1. CHC(C)OH* → CHC(C)O* + H* on Rh(211): harmonic transition-state theory on rev-vdW-DF2 (remark: this method missed its lab check on barriers) log10 of the forward rate constant in s⁻¹ at 200 °C 6.2, log10 of the forward rate constant in s⁻¹ at 300 °C 7.4, log10 of the forward rate constant in s⁻¹ at 400 °C 8.2, log₁₀(k_−1/s⁻¹), reverse step, per site with θ = 1 for each reacting adsorbate, T = 300 °C 7.3
2. surface reaction Sc(CH3)Br2* + H* ⟶ ScBr2* + CH4* on the Al/Sc-terminated Al3Sc(111) slab: harmonic transition-state theory on r2SCAN+rVV10//rev-vdW-DF2 (remark: the same calculation in rev-vdW-DF2 missed its lab check on barriers; the saddle is only one stage's, and another may be higher; DFT didn't follow the whole path) log10 of the forward rate constant in s⁻¹ at 200 °C, per site at unit coverages 3.9, log10 of the forward rate constant in s⁻¹ at 300 °C, per site at unit coverages 5.5, log10 of the forward rate constant in s⁻¹ at 400 °C, per site at unit coverages 6.7, log₁₀(k_−1/s⁻¹), reverse step, per site with θ = 1 for each reacting adsorbate, T = 300 °C 5.8
3. the reaction CH3N* → CH2N* + H* on Si-terminated HfSi(210) (axes b < c < a): harmonic transition-state theory on optB88-vdW//rev-vdW-DF2 (remark: the same calculation in rev-vdW-DF2 missed its lab check on barriers) log10 of the forward rate constant in s⁻¹ at 200 °C 3.5, log10 of the forward rate constant in s⁻¹ at 300 °C 5.0, log10 of the forward rate constant in s⁻¹ at 400 °C 6.2, log₁₀(k_−1/s⁻¹), reverse step, per site with θ = 1 for each reacting adsorbate, T = 300 °C 9.6
4. reaction CH3N(CH3)CHCN(CH3)CH3* + O* → CH3N(CH2)CHCN(CH3)CH3* + OH* on the Co(0001) surface: harmonic transition-state theory on rev-vdW-DF2 (remark: this method missed its lab check on barriers) log10 of the forward rate constant in s⁻¹ at 200 °C, per site at unit coverages 0.6, log10 of the forward rate constant in s⁻¹ at 300 °C, per site at unit coverages 2.7, log10 of the forward rate constant in s⁻¹ at 400 °C, per site at unit coverages 4.2, log₁₀(k_−1/s⁻¹), reverse step, per site with θ = 1 for each reacting adsorbate, T = 300 °C 3.2
5. bond-breaking step that turns adsorbed TiHNF into adsorbed TiHN plus fluorine adatom on N/Ti-terminated TiN(100): harmonic transition-state theory on RPBE//rev-vdW-DF2 log10 of the forward rate constant in s⁻¹ at 200 °C -7.0, log10 of the forward rate constant in s⁻¹ at 300 °C -3.5, log10 of the forward rate constant in s⁻¹ at 400 °C -1.1, log₁₀(k_−1/s⁻¹), reverse step, per site with θ = 1 for each reacting adsorbate, T = 300 °C 5.6
6. reaction CH3C(N)NC(CH2)CH2O* + O* → CH3C(N)NC(CH2)CHO* + OH* on the Cu(111) surface: harmonic transition-state theory on r2SCAN+rVV10//rev-vdW-DF2 (remark: the same calculation in rev-vdW-DF2 missed its lab check on barriers) log10 of the forward rate constant in s⁻¹ at 200 °C, per site at unit coverages 1.0, log10 of the forward rate constant in s⁻¹ at 300 °C, per site at unit coverages 3.1, log10 of the forward rate constant in s⁻¹ at 400 °C, per site at unit coverages 4.6, log₁₀(k_−1/s⁻¹), reverse step, per site with θ = 1 for each reacting adsorbate, T = 300 °C 0.6
7. surface reaction SiCl2OCH(CH2N(CH3)2)(CH3)(ads) → dmap(ads) + SiCl2(ads) on NiSi2(111) (Si termination), dmap: 1-dimethylamino-2-propoxide: harmonic transition-state theory on rev-vdW-DF2 (remark: this method missed its lab check on barriers) log10 of the forward rate constant in s⁻¹ at 200 °C 6.2, log10 of the forward rate constant in s⁻¹ at 300 °C 7.3, log10 of the forward rate constant in s⁻¹ at 400 °C 8.1, log₁₀(k_−1/s⁻¹), reverse step, per site with θ = 1 for each reacting adsorbate, T = 300 °C 8.9
8. reaction CH3CH(C)NCHC* + O* → CH3C(C)NCHC* + OH* on the Ni(111) surface: harmonic transition-state theory on optB88-vdW//rev-vdW-DF2 (remark: the same calculation in rev-vdW-DF2 missed its lab check on barriers) log10 of the forward rate constant in s⁻¹ at 200 °C, per site at unit coverages 4.6, log10 of the forward rate constant in s⁻¹ at 300 °C, per site at unit coverages 6.1, log10 of the forward rate constant in s⁻¹ at 400 °C, per site at unit coverages 7.2, log₁₀(k_−1/s⁻¹), reverse step, per site with θ = 1 for each reacting adsorbate, T = 300 °C 2.3